Within RPBE on r²SCAN geometries, the recoil ejection of Br from the surface of HBr-modified Ge(100) (4.7 HBr nm⁻² added to the bare p(2×2) buckled-dimer surface) (topmost Br, bonded to 1 surface Ge atom, initial velocity along the outward normal, 1.28 nm² supercell, T = 0 K) (remark: the same calculation in r2SCAN missed its lab check on differences between elements' cohesive energies) is found to have an energy cost of removing a neutral bromine atom with all atomic positions fixed of 2.93 eV.
The recoil ejection of HfBr2 from the surface of non-crystalline HfO₂ bearing 6.7 OH nm⁻², then with Br in place of OH at 6.7 nm⁻² (HfBr₂ pushed outward along the surface normal as a whole, 2 Hf-O and 1 Hf-Br bonds to the substrate, Hf 2.07 Å under the highest atom, 1.19 nm² surface cell, 0 K) was studied in r²SCAN+rVV10 on r²SCAN geometries (remark: not checked against measurements; a learned potential made the glass), where its ΔE for removal of neutral HfBr₂ to infinity (all atoms frozen) equals 12.07 eV.
Within DFT-r2SCAN, the recoil ejection of AlF from the surface of initially bare Al(111), then modified (added F: 4.8 per nm²) (kick along the outward normal to the group AlF as a whole, which has 3 Al-F bonds to the surface and whose Al lies 1.63 Å below the highest atom, 0.83 nm² cell at 0 K) (remark: this method missed its lab check on differences between elements' cohesive energies) is found to have a ΔE for removal of neutral AlF to infinity (all atoms frozen) of 6.84 eV.
The recoil ejection of H2O from the surface of α-cristobalite SiO2(101) with 4.9 F per nm², then modified (added HF: 1.2 per nm²) (kick along the outward normal to the group H2O as a whole, which has no covalent bonds to the surface and whose O lies 0.46 Å below the highest atom, 1.63 nm² cell at 0 K) was studied in RPBE on r²SCAN geometries (remark: not checked against measurements), where its ΔE for removal of neutral H₂O to infinity (all atoms frozen) equals -0.07 eV.
Within r²SCAN+rVV10 on r²SCAN geometries, the recoil ejection of F from the surface of hydrogen-terminated silicon (111) surface (one H per topmost atom) after uptake of 5.2 HF per square nanometer (topmost F, bonded to 1 surface Si atom, initial velocity along the outward normal, 1.15 nm² supercell, T = 0 K) (remark: the same calculation in r2SCAN missed its lab check on differences between elements' cohesive energies) is found to have an energy cost of removing a neutral fluorine atom with all atomic positions fixed of 6.80 eV.
Within r²SCAN+rVV10 on r²SCAN geometries, the recoil ejection of SiHCl from the surface of H-passivated Si₀.₅Ge₀.₅(100)-2×1 (one H on every dimer atom) after an uptake of 3.3 HCl/nm² (center-of-mass impulse on SiHCl along the outward normal, with its Si atom 3.49 Å below the highest atom and 2 Si-Ge bonds to the substrate, cell area 1.22 nm², T = 0 K) (remark: not checked against measurements) is found to have a ΔE for removal of neutral SiHCl to infinity (all atoms frozen) of 4.34 eV.
The recoil ejection of GaCl from the surface of OH-terminated a-InGaZnO₄, reconstructed, then dosed with HCl at 1.7 nm⁻² (center-of-mass impulse on GaCl along the outward normal, with its Ga atom 1.71 Å below the highest atom and 3 Ga-O bonds to the substrate, cell area 1.16 nm², T = 0 K) was studied in PBEsol on r²SCAN geometries (remark: not checked against measurements; a learned potential made the glass), where its ΔE for removal of neutral GaCl to infinity (all atoms frozen) equals 8.28 eV.